Computed values

ordered Hg0.75Cd0.25S0.5Se0.5 (Cmm2)
functional: PBEsol
formation energy: -0.3 eV/atom

TiFe3Cd2 (P4/mmm), on the lattice of TiFe3Al2
functional: r²SCAN
remark: doubtful
net magnetic moment: 0.9 μB/atom

Ba2CaMgCd2Bi2As2 (Cm)
functional: PBEsol
volume: 30 Å³/atom

C2Cl16Si6 (P-1), at 4.5 GPa
functional: HSE06+D3
longest distance from Si to its first shell of neighbours: 2.013 Å
change in volume: -21.24 %